Simulation summary

According to DFT (r2SCAN), the 189Os Mössbauer resonance in Na₂Tl₂OsO₆ [C2/m] has an Os Mössbauer isomer shift with respect to the ¹⁸⁹Ir source of -2.36 mm/s.
At the DFT (r2SCAN) level, LaFeNi₂ [P6₃/mmc] shows an imaginary part of the dielectric constant due to interband transitions at 3 eV of 15 and an imaginary part of the dielectric constant due to interband transitions at 5 eV of 5.8.
According to DFT (r2SCAN), Y₂Ni₃IrGa₄ [P4̄m2] has a rigidity modulus of 41.9 GPa, a Young's modulus of 114 GPa, a Poisson ratio of 0.36, a crystal density of 8.37 g cm⁻³, a bulk modulus of 131 GPa and a universal anisotropy of 0.45.
According to DFT (r2SCAN), Ta₂O₅ [C2/m] has an elastic stiffness C46 of 1.4 GPa.
At the hybrid DFT (HSE06) level, GaIr₂O₆ [P321] shows a magnitude of the largest Ir magnetic moment within atomic spheres of 0.63 μB and a magnitude of the largest O magnetic moment within atomic spheres of 0.21 μB.
At the r2SCAN shifted to the HSE06 gap level, SnWO4 [P2/c] shows a direct absorption onset at α = 1 μm⁻¹ of 3.16 eV, a calculated absorption onset relative to the band gap of 0.07 eV, a direct absorption onset at α = 10 μm⁻¹ of 3.76 eV, a direct absorption coefficient at 589 nm of 0.00 per μm and a maximum theoretical PV efficiency for a 0.5-micrometer-thick absorber (direct absorption only) of 2.9 %.
At the DFT (r2SCAN) level, Fe₂Pt [I4₁/amd] shows a size of the spin moment per iron atom with spin-orbit interaction included of 3.11 μB, a size of the spin moment per platinum atom with spin-orbit interaction included of 0.38 μB and a spin contribution to the total magnetic moment with SOC of 6.34 μB per formula unit.
According to hybrid DFT (HSE06), Rb2YUSe4 [P2/m] has a calculated direct band gap of 0.94 eV.